DFT results

Calculations on VNi6Si [#123] with MACE-MPA-0 (machine-learned potential) yield a GH of 106.9 GPa, a polycrystalline Young's modulus (Hill) of 275.2 GPa, an elastic stiffness coefficient c11 of 330.8 GPa, an elastic stiffness coefficient c12 of 160.5 GPa, an elastic stiffness coefficient c13 of 165.6 GPa and an elastic stiffness coefficient c33 of 300.8 GPa.
Calculations on UIr2Si2 [#139] with AM05+SOC yield a net magnetic moment μ of 0.00 μ_B/atom.